DFT results

Task: estimate the RPBE//rev-vdW-DF2 result for SiHCl₃(ads) on Mo(110) (remark: the same calculation in rev-vdW-DF2 missed its lab check; some starts fell apart, so it may be short-lived).
Answer: adsorption energy, with more negative values meaning stronger binding 0.56 eV and E_f [HCl(g)/SiH₄(g)/H₂(g) reference] -1.58 eV

Task: estimate the r2SCAN+rVV10 result for SF₄ adsorbate on a hydroxylated monoclinic ZrO₂(1̄11) surface with a bridging OH coverage of 4.5 per nm² (coverage 0.75 × 10¹⁴ cm⁻², molecular state) (remark: not checked against measurements; at best metastable, as a reacted form is lower in r2SCAN+rVV10).
Answer: Ead (negative values indicate attraction to the surface) -0.97 eV

Q: What does ωB97M-V//r2SCAN+rVV10 give for SiI4 adsorbed on Si(111), with one H on each top Si atom (coverage 0.87 per nm², intact) (remark: not checked against measurements)?
A: The Ead (negative values indicate attraction to the surface) is -0.54 eV.

Q: What does ωB97M-V//r2SCAN+rVV10 give for HfBr4 adsorbed on amorphous SiO2 with 4.1 OH per nm² (coverage 0.69 per nm², intact) (remark: the same calculation in r2SCAN+rVV10 missed its lab check; distant slab atoms move, so it may depend on the cell's size; one small patch, and a learned potential made the glass; the surface is metastable, as it has a lower form)?
A: The Ead (negative values indicate attraction to the surface) is -1.42 eV.

Task: estimate the r2SCAN+rVV10 result for CF₃COOH adsorbed on Ru(0001)-(2×2)-O with 0.25 ML O in hcp hollows (coverage 0.99 × 10¹⁴ cm⁻², molecular state) (remark: not checked against measurements).
Answer: Ead (negative values indicate attraction to the surface) -1.31 eV

Q: What does r2SCAN+rVV10//rev-vdW-DF2 give for Al(CH₃CH(CH₂)CH₃)I2 fragment on the aluminum/Sc-terminated Al₃Sc(111) surface (remark: the same calculation in rev-vdW-DF2 missed its lab check; some starts fell apart, so it may be short-lived)?
A: The adsorption energy, with more negative values meaning stronger binding is -2.48 eV and the formation energy (reference phases: Al(s), CH₄(g), HI(g), H₂(g)) is -1.64 eV.

Q: What does HSE06-D3//r2SCAN+rVV10 give for HexSH adsorbed on β-Si3N4(0001) with 6.0 NH2 and 6.0 NH per nm² (coverage 0.67 × 10¹⁴ cm⁻², molecular state) (remark: not checked against measurements)?
A: The Ead (negative values indicate attraction to the surface) is -0.69 eV.

Task: estimate the rev-vdW-DF2 result for Re(0001) with adsorbed HfCl₄ and no other surface species or termination layer (coverage 0.95 × 10¹⁴ cm⁻², molecular state) (remark: the same calculation in r2SCAN+rVV10 missed its lab check).
Answer: Ead (negative values indicate attraction to the surface) -2.22 eV

Q: What does RPBE//rev-vdW-DF2 give for Mo(CO)₆ adsorbed on the silicon-terminated (112) face of tetragonal MoSi₂ already covered with 19.4 molybdenum atoms per square nanometer (periodic surface cell of 1.65 square nanometres) (remark: the same calculation in rev-vdW-DF2 missed its lab check on clean surfaces; an adsorbed state may be short-lived)?
A: The adsorption energy, with more negative values meaning stronger binding is -2.45 eV.

Q: What does r2SCAN+rVV10 give for TiI₄ on clean RuAl(110) (coverage 1.00 × 10¹⁴ cm⁻², molecular state) (remark: this method missed its lab check; partly dissociated, with a bond stretched by over 18%; at best metastable, as a reacted form is lower in r2SCAN+rVV10)?
A: The Ead (negative values indicate attraction to the surface) is -5.19 eV.

Task: estimate the vdW-DF2 result for H2 adsorbed on W(110), with half a layer of O in threefold hollows (2×1) (coverage 0.88 per nm², intact) (remark: not checked against measurements; at best metastable, as a reacted form is lower in r2SCAN+rVV10).
Answer: Ead (negative values indicate attraction to the surface) -0.06 eV

Task: estimate the vdW-DF2 result for Ti(NMe2)4 adsorbed on bare NiSi(010), in the setting Pnma, whose b is the shortest axis (coverage 0.44 × 10¹⁴ cm⁻², molecular state) (remark: not checked against measurements; the thin slab distorts; the surface is metastable, as it has a lower form).
Answer: Ead (negative values indicate attraction to the surface) -0.68 eV